| Crystal | Symmetry | System | Functional | Energy in PBE above the lower structure in its try's report [meV per atom] |
|---|---|---|---|---|
| anticotunnite sodium sulfide | - | compare: structure | PBE against the same structure | 39 |
| ScPtSi (scandium platinum silicide) | No. 189 | compare: structure | PBE against the same structure | 43 |